First-principles data

crystal & case & theory & remark & VRH bulk modulus [GPa] & Hill average of the shear modulus, μ$_{H}$ [GPa] \\
\hline
polar orthorhombic (Pca21) Hf0.5Zr0.5O2 with Al on 6.25% of the cation sites and Ta on 6.25% of the cation sites & stress-free, one quasi-random Hf14Zr14Al2Ta2O64 cell & HSE06 hybrid DFT & not checked against measurements & 184 & 100 \\
monoclinic (P21/c) ZrO2 with uncompensated vacancies on 4.69% of the O sites & stress-free, Zr32O61 cell & r2SCAN+rVV10 & not checked against measurements & 151 & 89 \\
HfO$_{2}$:(La,Ta) in the polar Pca2₁ phase, on 12.5% and 12.5% of cation sites respectively & no applied stress, one SQS realization with cell contents Hf$_{24}$La$_{4}$Ta$_{4}$O$_{64}$ & r2SCAN+rVV10 & not checked against measurements; the polar phase is strongly distorted; uncertain, as one strain is very soft & 147 & 71 \\
polar orthorhombic (Pca21) HfO2 with Ga on 18.8% of the cation sites and compensating vacancies on 4.69% of the O sites & stress-free, one quasi-random Hf26Ga6O61 cell & DFT (PBEsol) & not checked against measurements & 173 & 80 \\
polar orthorhombic (Pca21) ZrO2 with N on 3.12% of the anion sites and F on 3.12% of the anion sites & fully relaxed Zr$_{32}$O$_{60}$N$_{2}$F$_{2}$ supercell & DFT (PBEsol) & not checked against measurements & 210 & 102 \\
polar orthorhombic (Pca21) HfO2 with Mo on 12.5% of the cation sites and compensating vacancies on 6.25% of the cation sites & stress-free, one quasi-random Hf26Mo4O64 cell & HSE06 hybrid DFT & not checked against measurements; uncertain, as one strain is very soft & 144 & 70 \\
polar orthorhombic (Pca21) ZrO2 with Bi on 18.8% of the cation sites and compensating vacancies on 4.69% of the O sites & stress-free, one quasi-random Zr26Bi6O61 cell & r2SCAN+rVV10 & not checked against measurements; a more distorted form of the stress-free polar phase is lower; uncertain, as one strain is very soft & 154 & 67 \\
P42/nmc ZrO$_{2}$ containing 6.25 cation% Y, 6.25 cation% Gd and compensating vacancies on 3.12% of O sites & no applied stress, one SQS realization with cell contents Zr$_{28}$Y$_{2}$Gd$_{2}$O$_{62}$ & r2SCAN+rVV10 & not checked against measurements & 186 & 58 \\
polar orthorhombic (Pca21) ZrO2 with Ga on 12.5% of the cation sites and F on 6.25% of the anion sites & stress-free, one quasi-random Zr28Ga4O60F4 cell & HSE06 hybrid DFT & not checked against measurements; uncertain, as one strain is very soft & 139 & 55 \\
Zn-doped monoclinic HfO$_{2}$ (P21/c) with Zn on 9.38% of cation sites and charge-compensating vacancies on 4.69% of O sites & no applied stress, one SQS realization with cell contents Hf$_{29}$Zn$_{3}$O$_{61}$ & r2SCAN+rVV10 & not checked against measurements & 201 & 89 \\
polar orthorhombic (Pca21) Hf0.5Zr0.5O2 with N on 1.56% of the anion sites and F on 1.56% of the anion sites & no applied stress, one SQS realization with cell contents Hf$_{16}$Zr$_{16}$O$_{62}$NF & DFT (PBEsol) & not checked against measurements & 216 & 108 \\
Pca2₁ HfO$_{2}$ with 6.25% Ti on the cation sites & no applied stress, one SQS realization with cell contents Hf$_{30}$Ti$_{2}$O$_{64}$ & r2SCAN+rVV10 & not checked against measurements & 214 & 118 \\
ZrO$_{2}$:(Y,Ta) in the polar Pca2₁ phase, on 3.12% and 3.12% of cation sites respectively & no applied stress, one SQS realization with cell contents Zr$_{30}$YTaO$_{64}$ & DFT (PBEsol) & not checked against measurements & 205 & 102 \\
polar orthorhombic (space group No. 29) HfO$_{2}$ with Si on 6.25% of cation sites and uncompensated V_O on 1.56% of the O sublattice & no applied stress, one SQS realization with cell contents Hf$_{30}$Si$_{2}$O$_{63}$ & DFT (PBEsol) & not checked against measurements & 199 & 93 \\
Yb-doped monoclinic Hf$_{0.5}$Zr$_{0.5}$O$_{2}$ (P21/c) with Yb on 12.5% of cation sites and charge-compensating vacancies on 3.12% of O sites & no applied stress, one SQS realization with cell contents Hf$_{14}$Zr$_{14}$Yb$_{4}$O$_{62}$ & r2SCAN+rVV10 & not checked against measurements & 195 & 89 \\
tetragonal (P42/nmc) phase of ZrO$_{2}$ doped with Pb on 6.25% of cation sites, with 3.12% of the O sites vacant for charge compensation & no applied stress, one SQS realization with cell contents Zr$_{30}$Pb$_{2}$O$_{62}$ & r2SCAN+rVV10 & not checked against measurements & 185 & 60 \\
ZrO$_{2}$:(Al,Ta) in the polar Pca2₁ phase, on 3.12% and 3.12% of cation sites respectively & no applied stress, one SQS realization with cell contents Zr$_{30}$AlTaO$_{64}$ & DFT (PBEsol) & not checked against measurements & 200 & 100 \\
Tb-substituted polar orthorhombic HfO$_{2}$ with Tb on 12.5% of cation sites and 3.12% of the O sites vacant to compensate it & no applied stress, one SQS realization with cell contents Hf$_{28}$Tb$_{4}$O$_{62}$ & DFT-LDA & not checked against measurements & 222 & 93 \\
polar orthorhombic (Pca21) Hf0.5Zr0.5O2 with Gd on 12.5% of the cation sites and Nb on 12.5% of the cation sites & stress-free, one quasi-random Hf12Zr12Gd4Nb4O64 cell & r2SCAN meta-GGA & not checked against measurements; uncertain, as one strain is very soft & 171 & 95 \\
polar orthorhombic (Pca21) Hf0.5Zr0.5O2 with Gd on 12.5% of the cation sites and compensating vacancies on 3.12% of the O sites & stress-free, one quasi-random Hf14Zr14Gd4O62 cell & DFT-LDA & not checked against measurements & 221 & 90 \\
In-doped monoclinic HfO$_{2}$ (P21/c) with In on 12.5% of cation sites and charge-compensating vacancies on 3.12% of O sites & no applied stress, one SQS realization with cell contents Hf$_{28}$In$_{4}$O$_{62}$ & r2SCAN+rVV10 & not checked against measurements & 203 & 93 \\
Pca2₁ ZrO$_{2}$ with 12.5% Sn on the cation sites & no applied stress, one SQS realization with cell contents Zr$_{28}$Sn$_{4}$O$_{64}$ & r2SCAN+rVV10 & not checked against measurements & 164 & 101 \\
B-substituted polar orthorhombic ZrO$_{2}$ with B on 12.5% of cation sites and 3.12% of the O sites vacant to compensate it & no applied stress, one SQS realization with cell contents Zr$_{28}$B$_{4}$O$_{62}$ & r2SCAN+rVV10 & not checked against measurements; the polar phase is strongly distorted & 170 & 76 \\
Y-doped tetragonal ZrO$_{2}$ (P42/nmc, 12.5% cation substitution, 3.12% of O sites vacant for charge compensation) with dopants sequentially filling adjacent cation planes perpendicular to the b axis of the polar phase & fully relaxed Zr$_{28}$Y$_{4}$O$_{62}$ supercell & r2SCAN+rVV10 & not checked against measurements; the tetragonal cell is distorted, and is tetragonal only on average & 191 & 66 \\